Computed values

ferroelectric Pca2_1 Hf0.5Zr0.5O2(111) film sandwiched between Ru(0001) electrodes under short-circuit conditions, 6 cation planes thick, ordered alloy, hcp Ru strained to fit the film, abrupt single-domain model, polarization counted from cubic fluorite, polarized from bottom to top, with one added O atom just under cation plane 2 from the bottom (by its place in the cubic fluorite), one per 45 Å², neutral cell, planes counted from the interface that the polarization points away from
functional: r²SCAN+rVV10
remark: not checked against measurements; the defect is spread over several sites
g(EF) for cation layer 1: 0.018 per eV per cation
g(EF) for cation layer 2: 0.00096 per eV per cation
g(EF) for cation layer 3: 6e-05 per eV per cation
g(EF) for cation layer 4: 0.00028 per eV per cation
g(EF) for cation layer 5: 0.0054 per eV per cation
g(EF) for cation layer 6: 0.11 per eV per cation

substitutional nitrogen impurity (N_O) in amorphous InGaZnO4, O site with bonds of 1.97 Å to Zn, 2.01 Å to Ga, and 2.11 and 2.54 Å to In before substitution
functional: r²SCAN
remark: a learned potential made the glass; not checked against measurements, and a related check on crystals missed; the RPA puts such levels lower in energy; one site in one model
(+/−) transition level below the conduction band: 0.67 eV